First-principles data

formula & space group & case & functional & remark & result \\
\hline
monoclinic hafnium oxide & P21/c & complex of an O vacancy defect and Mg on the Hf site, charge +1, spin 1/2, on the O site with 3 Hf at a mean 2.08 Å, about C1 symmetry, nucleus: O with 2 Hf at 2.00 to 2.10 Å and 1 Mg at 2.11 Å, 2.57 Å from the atom with the most spin & DD-PBE0 on HSE06 geometries & this charge is never the stable one & ¹⁷O hyperfine coupling (A_xx + A_yy + A_zz)/3 -17.5 MHz; b(¹⁷O) in A∥ = a + 2b -14.0 MHz; C_Q(¹⁷O) 1.83 MHz; Voronoi spin population of the atom 0.081 electrons \\
α-quartz silica & P3221 & complex of H at an interstitial site and Al on the Si site, charge +1, spin 1/2, about C1 symmetry, nucleus: O with 2 Si at 1.60 to 1.63 Å, 2.54 Å from the atom with the most spin & hybrid DFT (HSE06) & HSE06, which gave the structure, may spread the hole too far & ¹⁷O hyperfine coupling (A_xx + A_yy + A_zz)/3 -12.7 MHz; b(¹⁷O) in A∥ = a + 2b -15.6 MHz; C_Q(¹⁷O) -4.77 MHz; asymmetry of the EFG tensor 0.40; Voronoi spin population of the atom 0.087 electrons; atomic s spin population ρ_s (PAW sphere) 0.002 electrons \\
HZO (HfZrO4) & Pc & complex of the O self-interstitial and H at an interstitial site, polar orthorhombic phase, Hf and Zr in alternate (001) planes, charge 0, spin 1/2, about C1 symmetry, nucleus: O with 1 H at 0.99 Å, 1 Hf at 2.14 Å and 2 Zr at 2.22 to 2.39 Å, part of the defect, 2.3 Å from the atom with the most spin & r2SCAN on HSE06 geometries & this charge is never the stable one; in a test radical the isotropic part was over 25% off the all-electron value & ¹⁷O hyperfine coupling (A_xx + A_yy + A_zz)/3 -11.2 MHz; b(¹⁷O) in A∥ = a + 2b -3.54 MHz \\
IGZO (InGaZnO4) & P2/m & complex of F at an interstitial site and F on the O site, Ga and Zn ordered in rows, charge +1, spin 1/2, on the O site with 2 Ga and 2 Zn at a mean 1.99 Å, about C1 symmetry, nucleus: O with 1 Ga at 1.90 Å and 2 Zn at 2.00 to 2.02 Å, 2.29 Å from the atom with the most spin & DD-PBE0 on HSE06 geometries & - & ¹⁷O hyperfine coupling (A_xx + A_yy + A_zz)/3 -69.8 MHz; b(¹⁷O) in A∥ = a + 2b -74.3 MHz; C_Q(¹⁷O) -6.34 MHz; Voronoi spin population of the atom 0.455 electrons \\
sapphire (alumina) & - & complex of an O vacancy defect and an O vacancy defect, charge -1, spin 1/2, about Ci symmetry, nucleus: O with 4 Al at 1.84 to 1.99 Å, 3.97 Å from the atom with the most spin, mean of 2 alike & DD-PBE0 on HSE06 geometries & - & ¹⁷O hyperfine coupling (A_xx + A_yy + A_zz)/3 -42.3 MHz; b(¹⁷O) in A∥ = a + 2b -3.09 MHz; C_Q(¹⁷O) 2.50 MHz; Voronoi spin population of the atom 0.024 electrons \\
cubic indium oxide & - & Na on the In site, charge -1, spin 1/2, on the In site with 6 O at a mean 2.18 Å, about C1 symmetry, nucleus: O with 4 In at 2.17 to 2.24 Å, 2.68 Å from the atom with the most spin & PBEsol on HSE06 geometries & this charge is never the stable one & ¹⁷O hyperfine coupling (A_xx + A_yy + A_zz)/3 -0.59 MHz; b(¹⁷O) in A∥ = a + 2b -13.2 MHz; C_Q(¹⁷O) -1.75 MHz; Voronoi spin population of the atom 0.081 electrons \\
hafnon (hafnium silicate) & - & complex of H at an interstitial site and N on the O site, charge -1, spin 1/2, about C1 symmetry, nucleus: O with 1 Si at 1.60 Å and 2 Hf at 2.18 to 2.22 Å, 2.18 Å from the atom with the most spin & r2SCAN on HSE06 geometries & this charge is never the stable one; in a test radical the isotropic part was over 25% off the all-electron value & ¹⁷O hyperfine coupling (A_xx + A_yy + A_zz)/3 2.52 MHz; b(¹⁷O) in A∥ = a + 2b -1.04 MHz \\
monoclinic gallium oxide & - & complex of N on the O site and N on the O site, charge -1, spin 1/2, on the O site with 3 Ga at a mean 1.87 Å and the O site with 3 Ga at a mean 1.87 Å, about C2h symmetry, nucleus: O with 3 Ga at 1.82 to 1.94 Å, 3.07 Å from the atom with the most spin, mean of 4 alike & PBEsol on HSE06 geometries & this charge is never the stable one & ¹⁷O hyperfine coupling (A_xx + A_yy + A_zz)/3 1.03 MHz; b(¹⁷O) in A∥ = a + 2b 0.13 MHz; C_Q(¹⁷O) 6.53 MHz; Voronoi spin population of the atom -0.001 electrons \\